* surface step NH3* + I* → NH2* + HI* on the (0001) face of ruthenium: harmonic transition-state theory on optB88-vdW//rev-vdW-DF2 (remark: the same calculation in rev-vdW-DF2 missed its lab check on barriers; only an estimate, as no saddle converged) log10(k_f/s⁻¹) at 200 °C, per site at unit coverages -9.5, log10(k_f/s⁻¹) at 300 °C, per site at unit coverages -5.8, log10(k_f/s⁻¹) at 400 °C, per site at unit coverages -3.2, lg(k_rev/s⁻¹) at 300 °C, site-normalised, unit coverages 12.1
* HCN(a) → CH(a) + N(a) on the Ir(111) surface with a preadsorbed carbon density of 3.9 atoms/nm², 1.03 nm² surface supercell: harmonic transition-state theory on r2SCAN+rVV10//rev-vdW-DF2 (remark: the same calculation in rev-vdW-DF2 missed its lab check on clean surfaces' barriers; the barrier may be too high, as the path starts above the reactants' lowest state; the layer rearranges into a higher form than its reference, and a lower one may exist; the search may have missed a lower arrangement of the layer) log10(k_f/s⁻¹) at 200 °C -3.6, log10(k_f/s⁻¹) at 300 °C -0.9, log10(k_f/s⁻¹) at 400 °C 0.9, lg(k_rev/s⁻¹) at 300 °C, site-normalised, unit coverages -2.6, common logarithm of the reaction probability per surface collision from the gas phase at 300 °C, layer blocking not included -6.7
* elementary step CH3N* + * → CH2N* + H* on TaSi2(10-12) with Si termination: harmonic transition-state theory on rev-vdW-DF2 (remark: this method missed its lab check on barriers; the surface itself rearranges) log10(k_f/s⁻¹) at 200 °C 3.3, log10(k_f/s⁻¹) at 300 °C 5.0, log10(k_f/s⁻¹) at 400 °C 6.2, lg(k_rev/s⁻¹) at 300 °C, site-normalised, unit coverages 7.5
* surface reaction Mo(NH3)(OH)(ads) → Mo(NH3)(ads) + OH(ads) on Mo/N-terminated β-Mo2N(001): harmonic transition-state theory on r2SCAN+rVV10//rev-vdW-DF2 (remark: the same calculation in rev-vdW-DF2 missed its lab check on barriers) log10(k_f/s⁻¹) at 200 °C 5.8, log10(k_f/s⁻¹) at 300 °C 7.1, log10(k_f/s⁻¹) at 400 °C 8.0, lg(k_rev/s⁻¹) at 300 °C, site-normalised, unit coverages 10.4
* dissociation of adsorbed AlHI2 into adsorbed AlHI and I on the Al/Co-terminated CoAl(110) surface: harmonic transition-state theory on RPBE//rev-vdW-DF2 (remark: an adsorbate has partly split; the barrier may be too low, as DFT didn't follow the whole path) log10(k_f/s⁻¹) at 200 °C 10.5, log10(k_f/s⁻¹) at 300 °C 10.9, log10(k_f/s⁻¹) at 400 °C 11.1
* elementary step cyclo[C(CCH3)CHCHCHCH]_ads → cyclo[C(CCH3)CCHCHCH]_ads + H_ads at the Si-terminated CoSi2(111) surface: harmonic transition-state theory on rev-vdW-DF2 (remark: this method missed its lab check on barriers) log10(k_f/s⁻¹) at 200 °C 9.2, log10(k_f/s⁻¹) at 300 °C 9.9, log10(k_f/s⁻¹) at 400 °C 10.5, lg(k_rev/s⁻¹) at 300 °C, site-normalised, unit coverages 8.5
* elementary step Ti(CH3)F3* + * → TiF3* + CH3* on Al-terminated Al3Ti(110): harmonic transition-state theory on RPBE//rev-vdW-DF2 log10(k_f/s⁻¹) at 200 °C 5.0, log10(k_f/s⁻¹) at 300 °C 6.6, log10(k_f/s⁻¹) at 400 °C 7.6, lg(k_rev/s⁻¹) at 300 °C, site-normalised, unit coverages 8.8
* the reaction Al(CH3)3Cl* + MoO2Cl* → Al(CH3)2Cl* + MoO2(CH3)Cl* on Mo(321): harmonic transition-state theory on r2SCAN+rVV10//rev-vdW-DF2 (remark: the same calculation in rev-vdW-DF2 missed its lab check on barriers; close to its periodic image, so may depend on the cell's size; the barrier may be far too high, as the path may not begin at the reactant's lowest pose; only an estimate, as no saddle converged) log10(k_f/s⁻¹) at 200 °C, per site at unit coverages 10.6, log10(k_f/s⁻¹) at 300 °C, per site at unit coverages 11.0, log10(k_f/s⁻¹) at 400 °C, per site at unit coverages 11.2, lg(k_rev/s⁻¹) at 300 °C, site-normalised, unit coverages 2.9
* step Ti(CH3)2Cl2* + H* → Ti(CH3)Cl2* + CH4* on the Al-terminated γ-TiAl(110) surface: harmonic transition-state theory on r2SCAN+rVV10//rev-vdW-DF2 (remark: the same calculation in rev-vdW-DF2 missed its lab check on barriers; the slab's lower magnetic state isn't used) log10(k_f/s⁻¹) at 200 °C, per site at unit coverages -3.4, log10(k_f/s⁻¹) at 300 °C, per site at unit coverages -0.5, log10(k_f/s⁻¹) at 400 °C, per site at unit coverages 1.6
* elementary step SiI* + H* → HI* + Si* on tetragonal MoSi2(112) with Si termination: harmonic transition-state theory on r2SCAN+rVV10//rev-vdW-DF2 (remark: the same calculation in rev-vdW-DF2 missed its lab check on barriers; the surface itself rearranges; only an estimate, as no saddle converged) log10(k_f/s⁻¹) at 200 °C, per site at unit coverages -2.2, log10(k_f/s⁻¹) at 300 °C, per site at unit coverages 0.5, log10(k_f/s⁻¹) at 400 °C, per site at unit coverages 2.3
* reaction Ru(chd)(CO)3* → Ru(cyclo[CH2CHCHCHCHCH])(CO)3* + H* on Al-terminated RuAl(100), chd: 1,3-cyclohexadiene: harmonic transition-state theory on optB88-vdW//rev-vdW-DF2 (remark: the same calculation in rev-vdW-DF2 missed its lab check on barriers; an adsorbed state has a lower form, perhaps behind a barrier; the barrier may be too low, as DFT didn't follow the whole path) log10(k_f/s⁻¹) at 200 °C 8.1, log10(k_f/s⁻¹) at 300 °C 9.2, log10(k_f/s⁻¹) at 400 °C 10.0
* *N(CH3)2 → *CH3NCH2 + *H on t-WSi2(112) (tetragonal phase, Si-terminated): harmonic transition-state theory on RPBE//rev-vdW-DF2 log10(k_f/s⁻¹) at 200 °C -0.6, log10(k_f/s⁻¹) at 300 °C 1.6, log10(k_f/s⁻¹) at 400 °C 3.2
* SiFCH3(ads) → CH3(ads) + SiF(ads) on PtSi(011) with Si termination, axes b < a < c: harmonic transition-state theory on RPBE//rev-vdW-DF2 log10(k_f/s⁻¹) at 200 °C -1.3, log10(k_f/s⁻¹) at 300 °C 1.1, log10(k_f/s⁻¹) at 400 °C 2.8, lg(k_rev/s⁻¹) at 300 °C, site-normalised, unit coverages -1.3
* dissociation of adsorbed CH3C(CH)NCHCHN into adsorbed CH3C(C)NCHCHN and H on the Al/Ni-terminated NiAl(110) surface: harmonic transition-state theory on rev-vdW-DF2 (remark: this method missed its lab check on barriers) log10(k_f/s⁻¹) at 200 °C 5.5, log10(k_f/s⁻¹) at 300 °C 6.8, log10(k_f/s⁻¹) at 400 °C 7.7, lg(k_rev/s⁻¹) at 300 °C, site-normalised, unit coverages 8.2
* SiCl3F* dissociation into SiCl3* and F* on the Si-terminated C49-TiSi2(021) surface (a < c < b): harmonic transition-state theory on optB88-vdW//rev-vdW-DF2 (remark: the same calculation in rev-vdW-DF2 missed its lab check on barriers; DFT didn't follow the whole path) log10(k_f/s⁻¹) at 200 °C 6.5, log10(k_f/s⁻¹) at 300 °C 7.5, log10(k_f/s⁻¹) at 400 °C 8.2, lg(k_rev/s⁻¹) at 300 °C, site-normalised, unit coverages 3.0, log10 of the reaction probability per incident gas molecule at 300 °C -5.1
* the reaction CH2OH* → HCHO* + H* on Hf/N-terminated HfN(100): harmonic transition-state theory on r2SCAN+rVV10//rev-vdW-DF2 (remark: the same calculation in rev-vdW-DF2 missed its lab check on barriers; the program warned about an electronic state) log10(k_f/s⁻¹) at 200 °C 7.0, log10(k_f/s⁻¹) at 300 °C 7.9, log10(k_f/s⁻¹) at 400 °C 8.5, lg(k_rev/s⁻¹) at 300 °C, site-normalised, unit coverages -3.1
* dissociation of adsorbed AlH(CH3)2 into adsorbed Al(CH3)2 and H on the Al/Rh-terminated RhAl(110) surface: harmonic transition-state theory on RPBE//rev-vdW-DF2 (remark: a bond is so stretched that an adsorbate may be little more than its pieces) log10(k_f/s⁻¹) at 200 °C 11.1, log10(k_f/s⁻¹) at 300 °C 11.4, log10(k_f/s⁻¹) at 400 °C 11.6
* the reaction SiI3N(CH3)2* → N(CH3)2* + SiI3* on Si-terminated Mo3Si(110): harmonic transition-state theory on RPBE//rev-vdW-DF2 (remark: an adsorbate has partly split; the reactant is unbound in this method, so this means little) log10(k_f/s⁻¹) at 200 °C 10.8, log10(k_f/s⁻¹) at 300 °C 11.2, log10(k_f/s⁻¹) at 400 °C 11.5
* reaction TaH2(Cp)* → TaH2* + (Cp)* on N-terminated ε-TaN(10-11): harmonic transition-state theory on r2SCAN+rVV10//rev-vdW-DF2 (remark: the same calculation in rev-vdW-DF2 missed its lab check on barriers; a much lower path may exist; DFT didn't follow the whole path) log10(k_f/s⁻¹) at 200 °C -4.6, log10(k_f/s⁻¹) at 300 °C -1.5, log10(k_f/s⁻¹) at 400 °C 0.7, lg(k_rev/s⁻¹) at 300 °C, site-normalised, unit coverages 7.0
* ALD surface step RhCl(PF3)2* + H* → Rh(PF3)2* + HCl* on Rh(111) with 12.7 nm⁻² of preadsorbed H, 1.57 nm² surface supercell: harmonic transition-state theory on optB88-vdW//rev-vdW-DF2 (remark: the same calculation in rev-vdW-DF2 missed its lab check on clean surfaces' barriers; may be too fast, as any rise to the separated fragments isn't counted) log10(k_f/s⁻¹) at 200 °C, per site at unit coverages 1.4, log10(k_f/s⁻¹) at 300 °C, per site at unit coverages 3.6, log10(k_f/s⁻¹) at 400 °C, per site at unit coverages 5.2
* Cu(CH3NC(CH3)NCH2)* → Cu* + CH3NC(CH3)NCH2* on θ-CuAl2(001) (Al termination): harmonic transition-state theory on optB88-vdW//rev-vdW-DF2 (remark: the same calculation in rev-vdW-DF2 missed its lab check on barriers; no saddle, as the path falls straight to the products) log10(k_f/s⁻¹) at 200 °C 10.9, log10(k_f/s⁻¹) at 300 °C 11.1, log10(k_f/s⁻¹) at 400 °C 11.2
* the reaction TiCpCl3* → TiCpCl2* + Cl* on Si-terminated TiSi(210) (axes b < c < a): harmonic transition-state theory on RPBE//rev-vdW-DF2 log10(k_f/s⁻¹) at 200 °C 12.5, log10(k_f/s⁻¹) at 300 °C 12.5, log10(k_f/s⁻¹) at 400 °C 12.5, lg(k_rev/s⁻¹) at 300 °C, site-normalised, unit coverages 7.5, log10 of the reaction probability per incident gas molecule at 300 °C -3.9
* dissociation of adsorbed AlCl2F into adsorbed AlClF and Cl on the Al/Ir-terminated IrAl(110) surface: harmonic transition-state theory on r2SCAN+rVV10//rev-vdW-DF2 (remark: the same calculation in rev-vdW-DF2 missed its lab check on barriers) log10(k_f/s⁻¹) at 200 °C 9.0, log10(k_f/s⁻¹) at 300 °C 9.6, log10(k_f/s⁻¹) at 400 °C 10.1, lg(k_rev/s⁻¹) at 300 °C, site-normalised, unit coverages 9.6, log10 of the reaction probability per incident gas molecule at 300 °C 0.0
* the reaction AlH3(N(CH3)3)* → AlH3* + N(CH3)3* on Ni(111): harmonic transition-state theory on RPBE//rev-vdW-DF2 (remark: it probably has a faster way to split; no saddle, and the path may rise further) log10(k_f/s⁻¹) at 200 °C 1.0, log10(k_f/s⁻¹) at 300 °C 3.1, log10(k_f/s⁻¹) at 400 °C 4.6, lg(k_rev/s⁻¹) at 300 °C, site-normalised, unit coverages 13.1, log10 of the reaction probability per incident gas molecule at 300 °C 0.0
* scission of CH3C(CH2)NCCHN* into CH2C(CH2)NCCHN* and H* on the (100) face of the δ phase of Ni2Si terminated by Ni (axes b < a < c): harmonic transition-state theory on RPBE//rev-vdW-DF2 log10(k_f/s⁻¹) at 200 °C 4.6, log10(k_f/s⁻¹) at 300 °C 6.0, log10(k_f/s⁻¹) at 400 °C 6.9, lg(k_rev/s⁻¹) at 300 °C, site-normalised, unit coverages 8.5
* SiH3CH2CHCH2* ⟶ SiH2CH2CHCH2* + H* at the Si-terminated (011) facet of IrSi (lattice constants b < a < c): harmonic transition-state theory on rev-vdW-DF2 (remark: this method missed its lab check on barriers; a pose with a barely broken bond is lower; it probably has a faster way to split) log10(k_f/s⁻¹) at 200 °C 9.0, log10(k_f/s⁻¹) at 300 °C 9.5, log10(k_f/s⁻¹) at 400 °C 9.8
* CH* ⟶ C* + H* on Mo5Si3(110) with Si termination: harmonic transition-state theory on rev-vdW-DF2 (remark: this method missed its lab check on barriers) log10(k_f/s⁻¹) at 200 °C -2.2, log10(k_f/s⁻¹) at 300 °C 0.5, log10(k_f/s⁻¹) at 400 °C 2.3, lg(k_rev/s⁻¹) at 300 °C, site-normalised, unit coverages 5.6
* dissociation of adsorbed AlH3(N(CH3)3) into adsorbed AlH3 and adsorbed N(CH3)3 on Al-terminated Al3Ta(110): harmonic transition-state theory on rev-vdW-DF2 (remark: this method missed its lab check on barriers) log10(k_f/s⁻¹) at 200 °C 7.3, log10(k_f/s⁻¹) at 300 °C 8.3, log10(k_f/s⁻¹) at 400 °C 9.1, lg(k_rev/s⁻¹) at 300 °C, site-normalised, unit coverages 6.1, log10 of the reaction probability per incident gas molecule at 300 °C 0.0